DFT results

1. Sc3InAl4N8 (Pm), O substituting for N (site 3 of 8), 4.17% O: hybrid DFT (HSE06) calculated widest gap near the Fermi level 2.323 eV, calculated gap between filled and empty levels 0.560 eV, net spin moment of the cell 1 μB, largest spin moment on one atom 0.111 μB